gaseous Ti(NEt2)2, name: bis(diethylamido)titanium by ωB97M-V without VV10//ωB97X-D3(BJ) (remark: not checked against measurements) -> α_iso (static, electronic) 26.2 Å^3
germanium (Ge), Ru substitutional, neutral, 1e20 defects/cm³ by r2SCAN + T-matrix and Boltzmann transport (remark: this method missed its lab check) -> average phonon-defect relaxation rate 1/τ at 0.5 THz, mass mismatch only 0.0017 ns⁻¹, average phonon-defect relaxation rate 1/τ at 1 THz, mass mismatch only 0.033 ns⁻¹, average phonon-defect relaxation rate 1/τ at 1.5 THz, mass mismatch only 0.26 ns⁻¹, average phonon-defect relaxation rate 1/τ at 2 THz, mass mismatch only 2.6 ns⁻¹, average phonon-defect relaxation rate 1/τ at 3 THz, mass mismatch only 3.8 ns⁻¹, average phonon-defect relaxation rate 1/τ at 4 THz, mass mismatch only 1.4 ns⁻¹